DFT results

Formula  Symmetry  Method  Result
C13H18N4S  P-1, No. 2  r2SCAN + spin-orbit coupling  valence-band spin splitting Δv 0.00 meV; valence-band spin-splitting strength αv 0.00 eV Å; conduction band spin-splitting energy 0.00 meV; conduction-band spin-splitting coefficient α 0.00 eV Å
KCa2Br5 (potassium calcium bromide)  Immm, No. 71  HSE  calculated smallest direct gap 4.93 eV; calculated band gap with SOC 4.84 eV
silver antimony diselenide (AgSbSe2)  Cm, No. 8  r2SCAN+rVV10  C_abs/V of a small sphere in water (400–700 nm) 17 μm²/μm³; C_abs/V of a small sphere in water (700–1350 nm) 3.1 μm²/μm³
Cu2NpI6 (copper neptunium iodide)  C2/m, No. 12  HSE  calculated spin-resolved band gap (one channel) 2.97 eV
Rh2GaP (rhodium gallium phosphide)  P21/c, No. 14  r²SCAN  dNN(Rh–P) 2.30 angstrom; dNN(Rh–Ga) 2.53 angstrom
intermetallic YZn11Ga  C2/m, No. 12  r²SCAN  Fermi-level density of states 0.22 per eV per atom
intermetallic DyMn2  Fd-3m, No. 227  r²SCAN  Re εr at 633 nm wavelength -2.7; imaginary part of the relative permittivity at 633 nm 16
Sr5In  C2/m  r²SCAN  stiffness coefficient c44 12.2 GPa; stiffness coefficient c55 7.7 GPa; stiffness coefficient c66 12.8 GPa; stiffness coefficient c15 -1.8 GPa; stiffness coefficient c25 -3.8 GPa; stiffness coefficient c35 4.5 GPa